Task: estimate the r2SCAN+rVV10 result for Ti2Ta2Ru2Co3Ni3 (R3m) (2 + 2 superlattice).
Answer: D(E) averaged from about 0.4 eV below to about 0.4 eV above E_F 1.254 states/eV per atom

Q: What does GGA-PBEsol give for Ti2Cu3 (P4/nmm)?
A: The D(E) averaged from about 0.4 eV below to about 0.4 eV above E_F is 0.559 states/eV per atom, the spin polarization P close to the Fermi level is 2.58 % and the largest atomic spin magnetic moment is 0.197 μ_B.

Task: estimate the GGA-PBEsol result for La2CoNi (P-6m2) (2 + 2 superlattice) (remark: doubtful).
Answer: D(E) averaged from about 0.4 eV below to about 0.4 eV above E_F 0.881 states/eV per atom

Q: What does DFT-LDA give for the Li-Ru-Ni-Ga compound LiRuNiGa (F-43m, #216)?
A: The D(E) averaged from about 0.4 eV below to about 0.4 eV above E_F is 0.984 states/eV per atom.